Computed values

Formula; Space group; System; Method; Atomic volume [A^3/atom]
ordered Zr0.2Ti0.8N; I4/mmm; -; DFT (PBE); 10.2
Al2LaO6Y; R32; +3.6% uniaxial strain along [11-20]; PET-MAD-S 1.6+D3(BJ) (machine-learned potential); 10.6
AlAuLa; P63/mmc; -; SevenNet-l3i5 (machine-learned potential); 24.8
ordered Sc0.5In0.5N; P-4m2; -; DFT (PBEsol); 14.8